When a surface Mo atom (bonded to 10 Mo, and to 2 C of the adsorbate; 0.2 Å above the adsorbate-free surface's top heavy atom; one of 2 alike) beside intact adsorbed tricarbonyl(2,3-dimethylbutadiene)ruthenium on pristine Mo(110) (surface coverage 0.89 nm⁻²) is calculated with r²SCAN+rVV10 (remark: at best metastable, as a reacted form is lower), the shortest Mo-Mo bond distance is 2.73 Å, the largest bond length d(Mo–Mo) is 3.26 Å, the length of the shortest molybdenum–carbon bond to the adsorbate is 2.17 Å and the longest surface–adsorbate Mo–C bond is 2.30 Å.